At the r2SCAN level, Ca3O5Si (space group P4/ncc) shows a net magnetization of 0.00 μ_B/atom.
At the r2SCAN level, Ga7Ir3Nb20 (space group Pm) shows a cell volume per atom of 16.7 Å3/atom.
According to r2SCAN, As3Ba2La7Se6 (space group I4/mmm) has a formation energy per atom of -2.15 eV per atom.
According to HSE06, TiGeO4 (space group Cmmm) has a calculated smallest valence-to-conduction band separation at the same k-point of 2.91 eV and a calculated band gap in the presence of spin-orbit coupling of 2.91 eV.
According to HSE06, as a correction to r²SCAN+rVV10, Br14H8N2S20ThW6(10-14) surface (space group R-3) (against: water) has a HSE06 ionization potential of 6.01 eV and an electron affinity (EA) from the HSE06 hybrid functional of 2.92 eV.
According to r2SCAN, the (105) surface of HfCo2Si2 (space group I4/mmm) (no spin) has a surface energy of 2.29 J/m².
At the PBEsol level, N2O2ReSiZn (space group Cm) shows a cell volume per atom of 9.9 Å3/atom.
At the r2SCAN level, CdRb2S4Sn2(110) surface (space group Iba2) shows a surface energy of 0.14 J/m².
According to r2SCAN, chalcopyrite AgAlSe2 (space group I-42d) has an elastic shear modulus of 18 GPa and an elastic modulus (E) of 48 GPa.
According to r2SCAN, Fe5Te4 (space group I4/m) has a cell volume per atom of 20.2 Å3/atom.
At the r2SCAN level, Mo2Ru2Ti3(11-20) surface (space group R-3m) shows a surface energy of 2.71 J/m².
At the r²SCAN+rVV10 level, BiHf7Si7O27(BO3)(O2) (space group Pm) shows a net magnetization of 0.00 μ_B/atom.